First-principles data

W2MoSi6 (C222, orthorhombic), vanadium replacing Mo, on 1 of 4 sublattice sites
functional: PBEsol
substitutional energy: -0.25 eV

Hg5In2Te8 (I-4m2, tetragonal), point defect Ga_Hg (site 1 of 2), on 1 of 10 sublattice sites
functional: PET-MAD-S 1.6 (machine-learned potential)
substitutional energy: -0.57 eV

SnSi7 (Cmm2)
functional: PW91
remark: doubtful: it includes the strain energy of another functional's geometry
heat of formation: 0.17 eV per atom

PdNi2 (Immm), (100) surface, 4.0 Å film
functional: PBE
E_surf: 1.86 J m-2

HfC (P63mc), (11-20) surface, 3.8 Å film
functional: LDA
remark: doubtful: it includes the strain energy of another functional's geometry
E_surf: 2.04 J m-2
experiment: HfC (phase not stated): mean surface energy = 1.825 J/m² (1773 K, multiphase equilibrium)

GaCCl (P-3m1, trigonal), ultrathin sheet, 1-layer-thick film
functional: optB88-vdW
remark: doubtful: it includes the strain energy of another functional's geometry
heat of formation: -0.21 eV per atom

rutile titanium(IV) oxide (101), 9.9-Å-thick slab
functional: LDA
electron affinity (EA): 5.01 eV
experiment: TiO2 (rutile, P42/mnm): electron affinity = 3.9 eV (approximate)

Sc2Hf2Cu3Ag (I4mm, tetragonal)
functional: PET-OMat-S (machine-learned potential)
V/N: 17.9 Å³/atom

NaLiNb2O6 (R3)
functional: PBE
heat of formation: -2.50 eV per atom

gamma-Si3N4 (Fd-3m), Al substituting for Si (6-fold site), 1 in 12
functional: AM05
remark: doubtful: it includes the strain energy of another functional's geometry
substitutional energy: 1.66 eV

Ti2HfCN2 (010) (Imm2, orthorhombic), 4.3-Å-thick slab
functional: RPBE
remark: doubtful: it includes the strain energy of another functional's geometry
E_surf: 1.34 J m-2

theta-aluminum(III) oxide (110), 5.7-Å-thick slab
functional: PBE0@PBE
electron affinity (EA): 2.50 eV
experiment: Al2O3 (amorphous): electron affinity = 3 eV

W2MoS3Se3 (Cm), sheet, 1 layer
functional: PBE+D3(BJ)
remark: doubtful
electron affinity (EA): 3.83 eV

In4GaP3Sb2 (11-20) (R3m, rhombohedral), 6.4-Å-thick slab
functional: PBEsol
electron affinity (EA): 4.62 eV

Lu2YN3 (Immm), neutral N vacancy (site 1 of 2), 30-atom cell, from the pure elements
functional: PET-MAD-S 1.6 (machine-learned potential)
defect formation enthalpy ΔH_f: 4.90 eV

Sn3S5Se (P3m1, trigonal), point defect As_S (site 2 of 5), on 1 of 20 sublattice sites
functional: PBE+D3(BJ)
substitutional energy: 2.03 eV

HfTiO4 (P21212), (010) surface, 7.6 Å film
functional: PBE
remark: doubtful: it includes the strain energy of another functional's geometry
E_surf: 1.22 J m-2

InGaPAs (11-20) (P3m1, trigonal), 8.3-Å-thick slab
functional: r2SCAN+D3(BJ)
calculated bandgap: 1.74 eV

ordered GeSe0.5Te0.5 (010) (Cm, monoclinic), 4.0-Å-thick slab
functional: LDA
electron affinity (EA): 4.28 eV

TiNbSi4 (Amm2), (010) surface, 5.3 Å film
functional: RPBE
D(E) averaged from about 0.2 eV below to about 0.2 eV above E_F: 0.673 states/eV per atom

TaMoN2 (11-20) (P3m1, trigonal), 4.6-Å-thick slab
functional: PBEsol
vacuum work function: 3.59 eV

LaCu2Sn2 (100) (P4/nmm, tetragonal), 6.8-Å-thick slab
functional: PBE
remark: doubtful
D(E) averaged from about 0.2 eV below to about 0.2 eV above E_F: 0.549 states/eV per atom

BaSrBi (Imm2, orthorhombic)
functional: PBE
incompressibility: 23 GPa

TaS (P-6m2)
functional: PET-OMAD-S (machine-learned potential)
heat of formation: -0.86 eV per atom